DFT results

At the HSE12 level, PtZn3 (I4/mmm, #139) shows an electronic DOS in a window of about ±0.2 eV centered on the Fermi energy of 0.170 states/eV per atom, an avg. Fermi velocity vF of 12.37 10⁵ m/s, a G_Hill of 58.36 GPa, a Hill Young's modulus EH of 153.6 GPa, an elastic modulus C11 of 182.1 GPa and an elastic modulus C12 of 144.7 GPa.
According to PET-OMAD-S (machine-learned potential), Hg3MgS4 (Amm2) has an incompressibility of 57 GPa.
According to HSE12s, WRu3CoSi5 (P4mm, #99) ((001) biaxial strain, ε = -2.4%) has a volume per atom of 11.7 Å^3/atom.
According to r²SCAN0, CI3F (Pnma) (at 3 GPa) has a theoretical energy gap of 3.48 eV.